BeZnTe2 (P3m1), (11-20) surface, 6.2 Å film by r2SCAN => electron affinity 3.62 eV
LuCu6O8 (Fm-3m) by r2SCAN => density of states within about 0.4 eV of the Fermi level 0.431 states/eV per atom
Cs2TaI6 (111) (Fm-3m), 6.6 Å film by PBEsol => work function 3.86 eV
Bi2Sb4S4Te5 (Cm), ultrathin sheet, 1 layer by HSE12+SOC => electron affinity 4.84 eV
Ti3Pd2Al2 (R-3m), neutral V_Al, 28-atom cell, from the pure elements by r2SCAN (remark: doubtful) => defect formation energy 3.34 eV
TaMoSi2C4 (P3m1), W substituting for Mo, 1 in 4 by HSE06 => density of states within about 0.4 eV of the Fermi level 0.254 states/eV per atom
Sc3Au2Cu (P4/mmm), (101) surface, 12.6 Å film by HSE06 (remark: doubtful: it includes the strain energy of another functional's geometry) => surface energy 1.53 J/m²
InGa5Sb6 (P1), Zn_In, 1 in 4 by PET-OMat-S (machine-learned potential) => substitution energy 0.01 eV
Pt2Ni2Cu2Al9 (P-3m1), neutral V_Al (next to 6 Al, 4 Cu and 1 Pt), 45-atom cell, from the pure elements by HSE06 (remark: doubtful: it includes the strain energy of another functional's geometry) => defect formation energy 1.79 eV
LaPd4Sn2 (P42/mnm) by r2SCAN (remark: doubtful: it includes the strain energy of another functional's geometry) => energy of formation -0.68 eV per atom
Rb6TeSe5 (P31m) by r2SCAN (remark: doubtful: the cell and its end members may not have kept one structure) => energy of mixing from RbSe and RbTe in the P-62m structure 5.288 meV/atom
CaAl2B2O7 (R-3c) by SCAN (remark: doubtful: it includes the strain energy of another functional's geometry) => energy of formation -3.16 eV per atom